HSE06 on a learned potential's paths predicts that O migration by the vacancy mechanism in Ba3In2O6 (I4/mmm) (charge: -2, path: the easiest) has a migration energy of 0.49 eV.

CCSD(T) embedded in RPA+ gives migration of the zinc interstitial in hexagonal BN (neutral charge state) (remark: this method missed its lab check) a migration energy within the (0 0 1) plane of 0.11 eV.

RPA+ on HSE06's orbitals gives vacancy-assisted diffusion of substitutional nitrogen on oxygen sites in rutile GeO2 (1+ charge state) (remark: this method missed its lab check) a migration barrier in all three dimensions of 2.57 eV.

r2SCAN meta-GGA gives migration of the carbon interstitial in corundum Al2O3 (4+ charge state) (remark: r2SCAN's barrier changed by +0.65 eV from the smaller supercell to the larger, so it may not be converged in the cell's size) an energy barrier for three-dimensional migration of 4.06 eV.